Computed values

HfVPt2 (Imma)
functional: r²SCAN
avg. distance from V to its 10 NNs: 2.820 Å